1. bare Ru(0001), reaction Hf(NMe2)4 → Hf(NMe2)3* + NMe2* (Hf(NMe2)4 = tetrakis(dimethylamido)hafnium), 1.01 nm² cell: optB88-vdW//r2SCAN+rVV10 (remark: r2SCAN+rVV10 missed its lab check on barriers; crowded by its periodic images) activation barrier from the adsorbed state 0.65 eV, apparent activation energy relative to the separated reactants -2.56 eV
2. SiI$_3$N(CH$_3$)$_2$ adsorbate on Mo$_3$Si(110), Si-terminated: rev-vdW-DF2 (remark: this method missed its lab check; an adsorbate has partly split) energy of adsorption (negative = exothermic) -1.56 eV, E$_{form}$ relative to CH$_4$, NH$_3$, SiH$_4$, HI and H$_2$ gases -2.22 eV
3. free-standing (111) slab of cubic (Fm-3m) HfO$_2$ with 2 cation layers, uncovered surfaces: r2SCAN+rVV10 (remark: this method missed its lab check) deviation of the cation interplanar spacing d_1,2 from its bulk value (planes indexed from the surface, averaged over the two film surfaces) -2.8 %
4. the gas-phase dissociative electron attachment e⁻ + TeCl(SH) → Te(SH)⁻ + Cl: B2GP-PLYP-D3(BJ)//ωB97X-D3(BJ) (remark: not checked against measurements) reaction threshold energy from thermochemistry at 0 K 0.56 eV
5. amorphous InGaZnO4 (cooled at 3 K/ps), In atom (bonded to 5 O; 3.98 Å from the defect) at an O vacancy (charge 0; the missing O was bonded to 2 In, 1 Ga and 1 Zn; nearest metals Zn at 1.5 Å, In at 1.9 Å, Ga at 2.1 Å, In at 3.0 Å and Ga at 3.6 Å): LAK on r2SCAN geometries (remark: such values missed their lab check, which had only other elements; a learned potential made the glass; includes a lasting rearrangement of the glass) quadrupole coupling constant C_Q of ¹¹⁵In 335 MHz
6. the reaction SiF3* → SiF2* + F* on Si-terminated NbSi2(10-12): harmonic transition-state theory on optB88-vdW//rev-vdW-DF2 (remark: the same calculation in rev-vdW-DF2 missed its lab check on barriers) log10(k$_f$/s⁻¹) at 200 °C 9.9, log10(k$_f$/s⁻¹) at 300 °C 10.4, log10(k$_f$/s⁻¹) at 400 °C 10.7, 300 °C reverse rate constant per site at unit coverages, log10(k/s⁻¹) 12.8
7. amorphous In-Ga-Zn-O (In:Ga:Zn = 1:3:2), O atom (neighbours Ga at 1.89 Å (which has 4 O), Ga at 1.95 Å (3 O), In at 2.24 Å (6 O), In at 2.32 Å (6 O); 3.28 Å from the defect) at an O vacancy holding one H (charge 0; as H on metal; the missing O was bonded to 2 Ga and 1 Zn; nearest metals Ga at 1.7 Å, Zn at 1.9 Å, Ga at 1.9 Å, Ga at 2.9 Å and Zn at 3.5 Å): HSE06 on r2SCAN geometries (remark: a learned potential made the glass; this form is never the stable one in HSE06) N$_s$↑ − N$_s$↓ in the atom's PAW sphere 0.008 electrons, p-electron spin moment of the atom within its PAW sphere 0.056 electrons
8. one Li atom on free-standing single-layer 1H-MoS$_2$ with 2 S vacancies at nearest separation across the two faces, at +2% (tensile) biaxial strain: RPBE on r2SCAN+rVV10 geometries (remark: not checked against measurements; the path crosses beside the opening) permeation barrier across the sheet, referenced to the landing site 4.11 eV
9. surface step SiH$_4$* + Br* ⟶ SiH$_3$* + HBr* on C54-type TiSi$_2$(111) terminated by Si: r2SCAN+rVV10//rev-vdW-DF2 (remark: not checked against measurements; a pose with a barely broken bond is lower) reaction energy with each species adsorbed separately 0.72 eV
10. initially clean bixbyite In$_2$O$_3$(111) after adsorption of 5.1 HF/nm², 1.78 nm² supercell: r2SCAN+rVV10 (remark: a rebuilt layer, which a real surface needn't reach; from a provisional projection) mean F-In ICOHP for added F bonded to 1 In -4.50 eV, mean F-In bond order (ICOBI) for added F bonded to 1 In 0.44
11. Al/Ni-terminated NiAl(110) with one Al atom 2.1 Å below the surface replaced by W: RPBE on rescaled rev-vdW-DF2 geometries (remark: the same calculation in rev-vdW-DF2 missed its lab check on pure metals) substitution energy E$_{sub}$ (W on the Al site, elemental solid reference states) 1.92 eV, segregation energy relative to the equivalent site 4.2 Å below the surface (negative if this site is favored) -0.39 eV
12. amorphous Si$_3$N$_4$ with surface densities of 4.3 NH$_2$ and 4.3 NH per nm², reaction Mo(CO)6 → MoC6O6(NH2)* (in which the surface's Si-N bond parts, with what it took from the surface in brackets) at a full inhibitor layer of acetic acid (bound by AcOH + NH2* → C2H3O2* + NH3; 4.3 per nm²), surface cell area 1.16 nm²: r2SCAN+rVV10 (remark: one patch of a glass that a learned potential made; the slab has a lower form) net Bader charge of the reacting Si atom at the TS 3.18 e, net Bader charge of the reacting N atom at the TS -1.64 e, net Bader charge of the reacting C atom at the TS 0.93 e, net Bader charge of the reacting O atom at the TS -1.29 e